Calculated properties

Calculations on a C atom (in C2H5Ga; bonded to 2 H, C and Ga) of the adsorbed product of the step O-H* + O-GaEt2* → (O)2GaEt* + C2H6 (earlier: GaEt3 binds at O-H and loses Et as C2H6) on hydroxylated α-Al2O3(0001), with 15.3 bridging OH per nm² (coverage 0.73 per nm²) with PBEsol ΔSCF on r²SCAN+rVV10 geometries (remark: not checked against measurements; the product may have lower forms) yield a core-level C 1s binding-energy shift (relative to C bonded to 2 H, C and Ga in gaseous GaEt3) of -1.12 eV.

With PBEsol ΔSCF on r²SCAN+rVV10 geometries, we obtain for a Cl atom (bonded to Si, and to Hf of the surface) of intact adsorbed SiMe3Cl on bare monoclinic HfO2(001) (coverage 0.95 per nm²) (remark: not checked against measurements; the surface is metastable, as it has a lower form; at best metastable, as a reacted form is lower; a bond of the surface opens) a core-level Cl 2p3/2 binding-energy shift (relative to Cl bonded to Si in gaseous SiMe3Cl) of 0.91 eV.

Calculations on outward diffusion of H at the Si-terminated TaSi2(10-12) surface (the most weakly bound atom of an adsorbed layer of 9.8 H atoms/nm² (10 per cell), with the others left on the surface, from its most stable site up to 2.15 Å deep to that on the surface, no tunneling) with rev-vdW-DF2 + harmonic transition-state theory (remark: not checked against measurements; metastable, as a structure with another adatom moved lies lower) yield a log10 of the rate constant in s⁻¹ (200 °C) of 10.8, a log10 of the rate constant in s⁻¹ (300 °C) of 11.2 and a log10 of the rate constant in s⁻¹ (400 °C) of 11.5.

Calculations on a Se–Au defect pair (Se_Si–Au_Si) in diamond cubic elemental silicon in #227 (N↑ − N↓ equivalent to 2 μB at q = +1 and 1 μB at q = 0) with r2SCAN meta-GGA (remark: the spin is unsure; such values missed their lab check) yield a relaxation energy (charge +1, from the geometry of charge 0) of 0.14 eV, a Huang Rhys factor (charge +1, from the geometry of charge 0) of 9.7, an effective phonon energy (charge +1, along the +1/0 configuration coordinate) of 15 meV, a relaxation energy (charge 0, from the geometry of charge +1) of 0.11 eV, a Huang Rhys factor (charge 0, from the geometry of charge +1) of 7.9 and an effective phonon energy (charge 0, along the +1/0 configuration coordinate) of 14 meV.

Calculations on a Ga dangling bond (backed by three N) with added SH near the interface of Al2SiO5 on GaN(0001) (0.8 Å into the GaN from interface 1, the Ga face, (0001), of GaN against Al2SiO5) with HISS (remark: one site in one model; a metastable level in HSE06; a lower structure may be missing; the passivant also bonds to other atoms; a nearby site is lower; a lower state of another sort isn't counted; includes a wider rearrangement of the stack; its depth differs with its charge; the same calculation in HSE06 missed its lab check) yield a transition level above valence band of GaN (+2/+1) of 3.39 eV.

Calculations on a normal Al-O bond near the interface of a-Al2O3 on a MoS2 monolayer (2.1 Å into the amorphous Al2O3 from interface 1, total charge 0, reaction: among the atoms of Al-O + HF, a step that breaks Al-O, Al-O, Al-O and O-H and forms Al-O, Al-O and O-H) with HSE06+D3(BJ) (remark: one path at one site in one model; a more direct path may be much lower; may include a change elsewhere in the stack; not checked against measurements) yield an energy of the transition state relative to the neutral site alone and HF in the gas of 0.50 eV.

With r²SCAN on HSE06 geometries, we obtain for a Sc–O defect pair (Sc_Al–O_N) in w-aluminium nitride (q = 0, S = 1/2, approximately C1 symmetry) a net spin on all the Al atoms of 0.34 electrons, a net spin on all the N atoms of 0.23 electrons, a net spin on all the O atoms of 0.07 electrons and a net spin on all the Sc atoms of 0.37 electrons.

Calculations on the recoil ejection of CuO from the surface of initially bare Cu(111), then modified (added O: 6.1 per nm²) (kick along the outward normal to the group CuO as a whole with ligands that it shared with its neighbours, which has 9 Cu-Cu and 2 O-Cu bonds to the surface and whose Cu lies 1.13 Å below the highest atom, 0.66 nm² cell at 0 K, one trajectory after a recoil of 7.654 eV) with r²SCAN molecular dynamics yield a force pulling the CuO back (at 125.3 fs) of 1.98 eV/Å and a force pulling the CuO back (at 165.8 fs) of 0.58 eV/Å.

With DD-PBE0 on HSE06 geometries, we obtain for C on B's site next to C on B's site in h-BN in P63/mmc (at the measured lattice, charge +1, spin 1/2, about C2v symmetry, nucleus: B with 3 N at 1.43 to 1.47 Å, 2.51 Å from the atom with the most spin, mean of 2 alike) an isotropic ¹¹B hyperfine coupling a of -0.75 MHz, an axial ¹¹B hyperfine coupling b (A∥ = a + 2b) of -0.91 MHz, a quadrupole coupling eQVzz/h of ¹¹B of 3.53 MHz and a net spin on the atom (in its Voronoi cell) of 0.019 electrons.

With DD-PBE0 on HSE06 geometries, we obtain for a B–Al defect pair (B_Si–Al_Si) in beta-carborundum (3C polytype, charge -1, spin 1/2, about Cs symmetry, nucleus: C with 3 Si at 1.85 to 1.87 Å and 1 Al at 1.98 Å, 3.39 Å from the atom with the most spin) an isotropic ¹³C hyperfine coupling a of 3.80 MHz, an axial ¹³C hyperfine coupling b (A∥ = a + 2b) of 3.48 MHz and a net spin on the atom (in its Voronoi cell) of 0.030 electrons.

Calculations on CH2OH adsorbed on Ir(111) precovered with 1.9 acac per nm² (1.61 nm² cell, acac: acetylacetonate) with r²SCAN+rVV10//rev-vdW-DF2 (remark: the same calculation in rev-vdW-DF2 missed its lab check on clean surfaces) yield a formation energy (against CH4(g), H2O(g) and H2(g)) of 0.68 eV.

Calculations on cleavage through a sheet of Ir on Co sites in the (111) plane of CoSi2 (cobalt disilicide) in #225 (CaF2-type structure, Ir areal density 2.05 nm⁻² or 1 per 4 in-plane primitive cells, neutral supercell, cut between layers spaced 1.53 Å, Si outermost on both faces) with RPBE on rescaled r²SCAN geometries (remark: not checked against measurements) yield a change in the rigid work of separation per Ir atom (from the pure crystal's) of -0.40 eV, a peak traction (in rigid separation, estimated at r2SCAN's peak opening) of 24.1 GPa and a relative change in the peak traction (from the pure crystal's, estimated at r2SCAN's peak opening) of -4.2 %.

With non-spin-polarized r²SCAN+rVV10//rev-vdW-DF2 in VASP, we obtain for the reaction CH3CH2CH2* → CH3CH2CH* + H* on Mo5Si3(110) (remark: the same calculation in rev-vdW-DF2 missed its lab check; these minima needn't be the lowest) a forward barrier from the local minimum just before the transition state of 0.845 eV and a reverse barrier from the local minimum just after the transition state of 0.062 eV.

Calculations on α-PbO2-type TiO2 with 1 Bi for Ti and 1 F for O in 16 formula units (lowest arrangement found, stress-free, space group P1) with r²SCAN+rVV10 (remark: not checked against measurements; the α-PbO2-type cell's phonons weren't tested) yield a mean bond length of Ti of 1.938 Å, an effective coordination number of Ti of 5.4, a mean bond length of Bi of 2.266 Å and an effective coordination number of Bi of 6.

Calculations on the formation of 2 H* from surface-bound H2 on the (110) facet of Mo with CO already adsorbed at an areal density of 12.5 nm⁻² (supercell area of 1.12 nm²) with optB88-vdW//rev-vdW-DF2 (remark: the same calculation in rev-vdW-DF2 missed its lab check on clean surfaces' barriers; getting through the layer probably has a higher barrier) yield a reverse activation barrier from the separately adsorbed products of 1.57 eV.

With TASK, we obtain for C on O's site with added H near the interface of amorphous Al2O3 on amorphous InGa3Zn2O8 (1.0 Å into the amorphous InGa3Zn2O8 from interface 1) (remark: one site in one model; a metastable level in HSE06; includes a wider rearrangement of the stack; the same calculation in HSE06 missed its lab check) a transition level above valence band of amorphous InGa3Zn2O8 (0/-1) of 1.49 eV.

With HSE06 on r²SCAN geometries, we obtain for a Ga atom (bonded to 4 O; 3.71 Å from the defect) at an O vacancy holding one H (charge +1; as H on metal; the missing O was bonded to 4 In; nearest metals In at 2.0 Å, In at 2.0 Å, In at 2.3 Å, In at 3.6 Å and In at 3.6 Å) in amorphous In-Ga-Zn oxide (In:Ga:Zn = 5:1:3) (remark: such values missed their lab check; a learned potential made the glass) a quadrupole coupling C_Q of ⁷¹Ga of -16.7 MHz.

Calculations on the reaction Zn-O-H* + SiH(NMe2)3 → Zn-O-SiH(NMe2)2* + HNMe2 (next cycle's ligand exchange; following O-H* + ZnMe2 → O-ZnMe* + CH4 and then O-ZnMe* + H2O → O-Zn(OH)* + CH4; the grafted Zn is bonded to one O and one OH of the surface) on α-cristobalite SiO2(101) with 4.9 single silanols per nm² (1.63 nm² cell) with RPBE//r²SCAN+rVV10 (remark: r2SCAN+rVV10 missed its lab check on barriers; a higher saddle may lie on the way; the barrier may be largely the molecule's release from another site; the reference surface relaxed to a lower form) yield a transition-state energy (relative to the separated reactants) of 0.44 eV.

With r2SCAN meta-GGA, we obtain for an O atom (bonded to 3 Ga; 3.76 Å from the defect) at an O vacancy holding one H (charge +1; as H on metal; the missing O was bonded to 3 Ga; nearest metals Ga at 1.8 Å, Ga at 2.2 Å, Ga at 2.3 Å, Ga at 3.1 Å and Ga at 3.6 Å) in glassy Ga2O3 (remark: not checked against measurements; a learned potential made the glass; without the cell's charged background, about 0.2 eV higher per unit of positive charge; with the core hole its sign may differ) an initial-state O 1s binding-energy shift (relative to its element's mean in the defect-free film) of 0.08 eV and an initial-state O 1s binding-energy shift (relative to the same atom without the defect) of 0.07 eV.

With DD-r²SCAN, we obtain for a Cd–As defect pair (Cd_Ga–As_N) in wurtzite gallium mononitride (lowest-energy structure taken separately for each charge) (remark: not checked against measurements) a relaxation volume (charge +1, Fermi level at the valence band top) of 23.2 Å³, a relaxation volume (charge +1, Fermi level at the conduction band bottom) of 29.2 Å³, a slope of the formation energy with tensile biaxial strain in the (001) plane (charge +1, Fermi level at the valence band top) of -669 meV/% and a slope of the formation energy with tensile strain under uniaxial stress along [100] (charge +1, Fermi level at the valence band top) of -225 meV/%.

With G0W0@ωB97X-D3(BJ)//ωB97X-D3(BJ), we obtain for gaseous GaF3(SMe2) (name: (dimethyl sulfide)trifluorogallium) (remark: not checked against measurements) a binding energy of occupied level 14 (counted from the highest, with levels of like energy grouped) of 21.3 eV, a binding energy of occupied level 15 (counted from the highest, with levels of like energy grouped) of 24.3 eV, a binding energy of occupied level 16 (counted from the highest, with levels of like energy grouped) of 26.9 eV, a binding energy of occupied level 17 (counted from the highest, with levels of like energy grouped) of 27.0 eV and a binding energy of occupied level 18 (counted from the highest, with levels of like energy grouped) of 35.2 eV.

Calculations on Nb on Sn's site next to Zn on Sn's site in rutile SnO2 in P42/mnm (charge 0, spin 1/2, about Cs symmetry, nucleus: Nb with 6 O at 1.84 to 2.10 Å, part of the defect, 4.91 Å from the atom with the most spin) with PBEsol on HSE06 geometries (remark: not checked against measurements) yield a quadrupole coupling eQVzz/h of ⁹³Nb of -31.3 MHz.

Calculations on interstitial Fe in zinc-blende GaAs in F-43m (charge +2, spin 2, about C3v symmetry, nucleus: Ga with 4 As at 2.44 to 2.51 Å, 5.12 Å from the atom with the most spin) with PBEsol on HSE06 geometries (remark: the isotropic part lacks core polarization) yield an isotropic ⁶⁹Ga hyperfine coupling a of -21.8 MHz and an axial ⁶⁹Ga hyperfine coupling b (A∥ = a + 2b) of -0.11 MHz.

Calculations on the reaction Ru(acac)2(CO)2* → Ru(CH3C(O)CHC(CH2)O)(acac)(CO)2* + H* on Ru(0001) predosed with 12.6 Si per nm² (1.59 nm² cell, acac: acetylacetonate) with rev-vdW-DF2 (remark: this method missed its lab check on clean surfaces' barriers; the surface itself rearranges; an adsorbed state may be short-lived; the layer has a lower arrangement that the search missed; the search may have missed a lower arrangement of the layer; DFT didn't follow the whole path) yield an activation barrier from the adsorbed reactant of 0.83 eV.